tetragonal BaCaH2N2 (I41md) | TPSS (remark: doubtful: the cell and its end members may not have kept one structure) | energy of mixing from BaHN and CaHN in the I4mm structure 58.87 meV/atom
tetragonal Ba3CaH4N4 (I4mm) | PBE0 (remark: doubtful: it includes the strain energy of another functional's geometry) | energy of mixing from BaHN and CaHN in the I4mm structure 42.18 meV/atom